Calculated properties

Calculations on IrRh<sub>5</sub>Mg<sub>6</sub> (Immm, #71) with r²SCAN yield a volume of 14.8 Å³ per atom.